Simulation summary

Within RPBE, the (0001) surface of Hf2CBi [P63/mmc] is found to have a N adsorption energy (RPBE) of -2.44 eV.

Within RPBE, the GaSmCa (11-24) surface [No. 194] is found to have a N adsorption energy (RPBE) of -1.79 eV.

Within RPBE, the CuTiSi (210) surface [No. 62] is found to have a N adsorption energy (RPBE) of -1.24 eV.

The (100) surface of Nb4CoSi [P4/mcc] (slab: large) was studied in RPBE, where its N adsorption energy (RPBE) equals -2.65 eV.

Within RPBE, Ti4ScN5 [No. 71] is found to have a N adsorption energy (RPBE) of 1.22 eV.

The (110) surface of TbCoSi2 [Cmcm] was studied in RPBE, where its N adsorption energy (RPBE) equals -0.75 eV.

Within RPBE, the CoFe6Ge (0001) surface [No. 166] is found to have a N adsorption energy (RPBE) of -0.51 eV.

Within RPBE, the Lu5Se2S5 (001) surface [No. 12] is found to have a N adsorption energy (RPBE) of -0.29 eV.

Within RPBE, α-U is found to have a N adsorption energy (RPBE) of -1.77 eV.

the Ni4Co3 (107) surface [No. 139] was studied in RPBE, where its N adsorption energy (RPBE) equals -0.05 eV.

Within RPBE, the (001) surface of Cu2HgSnTe4 [I-42m] (remark: relaxed again to a volume 9% larger than its try's) is found to have a N adsorption energy (RPBE) of 2.61 eV.